* SnCaSr (Pnma): perturbation theory (r²SCAN) AMSET input high-frequency relative permittivity 13.1
* bismuth orthoborate (BiBO3) (P21/c): Boltzmann equation in the hybrid HSE06 κC/(κP + κC) at 300 K (phonon BTE, HSE06) 17.69 %, ratio of maximum to minimum directional lattice thermal conductivity at 300 K from the Boltzmann transport equation with HSE06 1.39, HSE06 Boltzmann-transport lattice thermal conductivity κl along the poorest-conducting direction at 300 K 1.69 W m⁻¹ K⁻¹, HSE06 average phonon linewidth-to-frequency ratio at 300 K 3.3 %, κl,avg (HSE06, T = 300 K) 1.99 W m⁻¹ K⁻¹
* Th3B2C3 (P2/m): r2SCAN meta-GGA atomic volume 16 Å³ per atom
* Sr4Zn3Si5 (P-6m2), (10-14) surface: r2SCAN meta-GGA surface energy 0.8 J/m^2
* AlCdSbS (Pmn21), temperature: 300, bands: hse06, carriers: holes, doping: 19: phonons at Γ and the response to a field (r²SCAN+rVV10) static dielectric constant used in AMSET 10.8, effective energy of the polar optical phonons 32 meV
* Ba2Cd3Bi4 (Cmce), (110) surface: r2SCAN meta-GGA work function Φ 3.6 eV
* Na5AsS4Br2 (Amm2): DD-RSH-CAM with spin-orbit coupling calculated bandgap energy 4.8 eV
* SnTiRh2 (I4/mmm): r2SCAN meta-GGA net magnetic moment μ 0.0 Bohr magnetons per atom
* Mg3BO3F3 (P63/m): r2SCAN meta-GGA bulk modulus B 117 GPa
* Hf3AlC2 MAX phase (P63/mmc): the Boltzmann equation for a metal (r²SCAN, scaled by Ziman's formula, with PBEsol's spin-orbit correction) phonon-limited resistivity at 77 K from the Ziman formula (r2SCAN, including any spin-orbit correction) 2.98 micro-ohm cm
* Na2Ti3O7 (P21/m), (100) surface: r2SCAN meta-GGA E_vac − E_VBM 5.4 eV
* Zn2GeSiN4 (P21): r2SCAN meta-GGA a-axis lattice thermal conductivity at 300 K (r2SCAN, phonon BTE) 43.90 W m⁻¹ K⁻¹, κph(300 K) parallel to b from the Peierls–Boltzmann equation at the r²SCAN level 53.07 W m⁻¹ K⁻¹, lattice contribution to the c-axis thermal conductivity at 300 K from Boltzmann transport theory at the r2SCAN level 46.09 W m⁻¹ K⁻¹, r2SCAN BTE mean free path Λ50 at 50% thermal conductivity accumulation at 300 K 524.3 nm, directionally averaged lattice thermal conductivity κl at 300 K for a monoisotopic composition (Peierls–Boltzmann equation, r2SCAN) 50.28 W m⁻¹ K⁻¹, Γ_4ph/Γ_total of heat-carrying phonons at 300 K (r2SCAN, BTE) 3.5 %
* Tb2CF2 (P-3m1): r²SCAN+D4 E_form -2.7 eV atom⁻¹
* Co5Fe3 (P4/mmm): r2SCAN meta-GGA atomic volume 11 Å³ per atom
* BiP5 (P21): HSE06 hybrid DFT calculated min. direct gap 0.39 eV
* Ca3UO6 (R-3): HSE06 hybrid DFT calculated min. direct gap 4.24 eV, D_calc 4.96 g/cm3, energy above the convex hull of competing phases -48 meV per atom
* HgMgTe2 (I-42d): an optimally tuned hybrid (PBE-based, with a spin-orbit correction) calculated smallest vertical gap minus fundamental gap at the optimally tuned hybrid level 0.00 eV
* Ag3TaS4 (P-43m): AMSET without the carriers' screening of phonons (r²SCAN's bands fitted to HSE06's, with spin-orbit coupling) polar optical phonon (POP) fraction of intrinsic electron scattering at 600 K 84 %, n-type power factor anisotropy at 600 K (AMSET, best-axis peak over worst-axis value at the same doping) 1.0, n-type PF_max at 600 K (AMSET, best axis) 5.7 μW/(cm K²), electrical conductivity σ calculated with AMSET for 10¹⁹ cm⁻³ electron doping at 600 K 22 S/cm, AMSET carrier mobility at an n-type doping level of 10¹⁹ cm⁻³ and T = 600 K 14 cm² V⁻¹ s⁻¹
* rock-salt lead polonide: r2SCAN meta-GGA D_calc 9.33 g/cm3, energy above the convex hull of competing phases -159 meV per atom, cohesive energy Ec 2.85 eV atom⁻¹ [experiment: density = 9.6 g/cm³ (halite)]
* tetragonal barium dioxide (I4/mmm): r²SCAN0, of the electrons alone, at long wavelengths linear birefringence 0.079, n 1.768 [experiment: refractive index = 1.775 (at 589 nm, middle principal value)]
* Sn3S4 (C2/m), scheme: MBD-FI, parts: layers: HSE06+TS (on r²SCAN+rVV10's structures) exfoliation energy from HSE06 with the Tkatchenko–Scheffler correction 27.6 meV/Å²
* V3Ga2O8 (C2/c): Boltzmann equation in the hybrid HSE06 κC/(κP + κC) at 300 K (phonon BTE, HSE06) 2.12 %, mode-averaged relative phonon linewidth ⟨Γ/ω⟩ (HSE06 + BTE, 300 K) 1.04 %
* RhLuO3 perovskite: HSE06 hybrid DFT calculated bandgap energy 2.8 eV [experiment: band gap = 2.2 eV (perovskite, approximate)]
* silver tin diselenide (AgSnSe2) (I41/amd): r²SCAN+rVV10 D_calc 7.02 g/cm3, energy above the convex hull of competing phases 25 meV per atom, cohesive energy Ec 3.34 eV atom⁻¹, Fermi-level density of states 0.36 per eV per atom [experiment: AgSnSe2 (cubic, Fm-3m): density = 6.98 g/cm³ (X-ray density)]
* V4O9 (Pnma): r²SCAN+U D_calc 3.82 g/cm3, energy above the convex hull of competing phases 9 meV per atom, Fermi-level density of states 0.10 per eV per atom [experiment: density = 3.77 g/cm³ (orthorhombic, X-ray density)]
* trirutile iron(III) tellurate, (110) slab: r2SCAN meta-GGA surface energy 1.0 J/m^2
* roquesite (copper indium disulfide): r2SCAN meta-GGA D_calc 4.75 g/cm3, energy above the convex hull of competing phases -42 meV per atom, cohesive energy Ec 3.69 eV atom⁻¹ [experiment: density = 4.8 g/cm³ (roquesite, calculated from X-ray cell)]
* lithium niobite (LiNbO2) (P63/mmc), gap: own, wavelength: 589, thickness: 500: r²SCAN with independent particles and r²SCANh's gap, where absorption reaches 1 per μm threshold energy hν for an absorption coefficient of 1 per micron 2.40 eV
* cobaltite (cobalt arsenide sulfide): r²SCAN with the gap of HSE06, with independent particles Im(ñ) of the film at 248 nm 2.78, film n at 248 nm 2.69
* Zn3LaAs3 (Pnma): r²SCAN+rVV10 rigidity modulus 41 GPa, E 104 GPa
* alpha-zinc(II) chloride: HSE06+D3 calculated bandgap energy 5.6 eV
* tetravanadium heptoxide (V4O7) (P-1), start: HSE06: spin-polarised G0W0@HSE06 separation between the conduction band edge and the lowest unoccupied d level in G₀W₀ starting from HSE06 0.00 eV